Computed values

trigonal Co7Ti5 in P-3m1, (10-10) surface plane, 12.4 Å film
functional: MACE-MPA-0 (machine-learned potential)
surface energy σ: 2.27 J/m^2

tetragonal Ni2MnSc3 in P4/mmm, (110) surface plane, 8.8 Å film
functional: MACE-MPA-0 (machine-learned potential)
surface energy σ: 1.10 J/m^2

B2 CdAg, (110) surface plane, 14.1 Å film
functional: r2SCAN+rVV10
remark: doubtful: it includes the strain energy of another functional's geometry
surface energy σ: 1.03 J/m^2

tetragonal Al3Cu2Rh in P4/mmm, (101) surface plane, 11.4 Å film
functional: r2SCAN+SOC
remark: doubtful: it includes the strain energy of another functional's geometry
surface energy σ: 1.70 J/m^2